First-principles data

| compound | symmetry | functional | volume [Å³ per atom] |
|---|---|---|---|
| trigonal HfTaN$_2$ (hafnium tantalum nitride) | P-3m1, #164 | DFT-LDA | 11 |